DFT results

1. monoclinic HfO2 (P21/c), interstitial F, charge -1: DFT (r2SCAN) distance from F to Hf (the 3rd nearest Hf) 2.45 Å, stretching force constant between F and Hf (the 3rd nearest Hf) -2.4 eV/Å², distance from F to O (the 5th nearest O) 2.50 Å, stretching force constant between F and O (the 5th nearest O) 3.6 eV/Å², distance from F to O (the 6th nearest O) 2.56 Å, stretching force constant between F and O (the 6th nearest O) 2.7 eV/Å²